a Si dangling bond with three C back-bonds where B replaces the Si, near an Al2O3/4H-SiC(0001) interface (in the 4H-SiC, 0.9 Å away from interface 1 with Al2O3, Si face (0001)) was studied in r2SCAN (remark: one site in one model; not checked against measurements), where its passivation reaction energy (negative if exothermic) exchanging atoms with α-rhombohedral B and Si (Fermi level at mid-gap of 4H-SiC) equals -0.33 eV.

The removal of one surface atom as InH(g) on clean InP(110) surface after uptake of 10.9 H atoms/nm² (lateral cell area of 1.47 nm²) was studied in r2SCAN+rVV10 (remark: not checked against measurements; a rebuilt layer, which a real surface needn't reach; an upper bound), where its removal energy (at the easiest site found, with any ligands taken from the surface) equals 3.17 eV.

Within r2SCAN, an O atom (bonded to 1 In and 2 Ga; 3.58 Å from the defect) at interstitial H (charge -1; as H on metal; nearest metals Ga at 1.9 Å, In at 1.9 Å, Ga at 3.0 Å, Ga at 3.2 Å and Ga at 3.5 Å) in amorphous oxide of In and Ga in the atomic ratio 1:5 (remark: not checked against measurements; a learned potential made the glass; usually not the lowest form at this charge; without the cell's charged background, about 0.2 eV higher per unit of positive charge; with the core hole its sign may differ) is found to have an initial-state O 1s binding-energy shift (relative to its element's mean in the defect-free film) of -0.60 eV and an initial-state O 1s binding-energy shift (relative to the same atom without the defect) of -0.10 eV.

a ZrSe2-supported SnSSe layer (S-Sn-Se upward) in AbC AcB registry (site order bottom to top, uppercase = anion, coherently strained layers) was studied in optB86b-vdW (remark: not checked against measurements; rough, as the gap is nearly or fully closed), where its theoretical band gap equals 0.09 eV.

A Ga atom (bonded to 5 O; 3.66 Å from the defect) at an O vacancy holding two H (charge +2; as one H on metal and a hydroxyl; the missing O was bonded to 3 Ga; nearest metals Ga at 1.8 Å, Ga at 2.0 Å, Ga at 2.2 Å, Ga at 3.1 Å and Zn at 3.6 Å) in amorphous oxide of Ga and Zn in the atomic ratio 5:1 was studied in HSE06 on r2SCAN geometries (remark: such values missed their lab check; a learned potential made the glass), where its quadrupole coupling C_Q of ⁷¹Ga equals -19.3 MHz.

Within DD-r2SCAN, Ni replacing Ti (Ni_Ti) in rutile TiO2 (spin-polarized, total moment 0 μB at charge state 0 and 1 μB at charge state -1) (remark: the same atoms are lower as another defect; the spin is unsure; a lower electronic state was found; depends on the cell's size; from an extrapolated curve; such barriers missed their lab check, and real ones can be far lower) is found to have a classical capture barrier from the configuration-coordinate curves (electron capture at charge 0) of 1.05 eV.

Within rev-vdW-DF2, NiCl on Ni/Si-terminated NiSi(111) with 2.6 preadsorbed H atoms/nm² (simulation cell of 1.16 nm² in the surface plane) (remark: this method missed its lab check on clean surfaces; the layer rearranges into a higher form than its reference, and a lower one may exist) is found to have a formation energy (against Ni(s), HCl(g) and H2(g)) of -1.58 eV and a change in adsorption energy from the clean surface (positive if weaker) of 0.32 eV.

Within PBEsol on r2SCAN geometries, In replacing B (In_B) in TiB2 (space group P6/mmm, #191) (Δμ_i ≤ 0 and vacancy E_f ≥ 0 as the only bounds on the rich limits, no limits from other compounds) (remark: not checked against measurements; may not be converged with the cell's size) is found to have a solution energy (Ti-rich, In from bulk In) of 6.88 eV and a solution energy (B-rich, In from bulk In) of 8.58 eV.